First-principles data

compound; system; theory; remark; free surface segregation energy E_seg (bulk IrAl substitutional reference, solute not moved from its as-cleaved site, exothermic negative) [eV]
IrAl (CsCl prototype), Σ3 (112)[1-10] symmetric tilt grain boundary, W on Ir site; one solute atom per 0.88 nm²; r²SCAN; not checked against measurements; 0.69